Calculated properties

r2SCAN+rVV10 run on single Ti adatom on Cu(100) with both in-plane lattice constants reduced by 1.5% finished: distance to the closest Cu atom at the transition state for the easiest surface hop = 2.39 Å, saddle-point height over the outermost atom of the clean surface, lowest-energy hopping path = 1.89 Å, Bader charge at the saddle point for the most favorable hop = 0.91 e, abs(m_s) of the adatom from Hirshfeld partitioning, saddle point of the lowest-barrier hop = 1.97 Bohr magnetons
r2SCAN+rVV10 run on single Co atom adsorbed on a pseudomorphic Cu bilayer on Ru(0001) (remark: the added element's arrangement is assumed) finished: distance to the closest Cu atom at the transition state for the easiest surface hop = 2.32 Å, saddle-point height over the outermost atom of the clean surface, lowest-energy hopping path = 1.63 Å, Bader charge at the saddle point for the most favorable hop = 0.13 e, abs(m_s) of the adatom from Hirshfeld partitioning, saddle point of the lowest-barrier hop = 2.15 Bohr magnetons